- anatase TiO2 [No. 141], Cu at the Ti position, charge -1, spin 1, about D2d symmetry, nucleus: Ti with 6 O at 1.90 to 2.01 Å, 3.01 Å from the atom with the most spin, mean of 4 alike: PBEsol on HSE06 geometries (remark: hardly checked against measurements for such a metal) isotropic part of the ⁴⁷Ti hyperfine tensor 0.66 MHz, anisotropic HFCC b(⁴⁷Ti) in A∥ = A_iso + 2b 0.21 MHz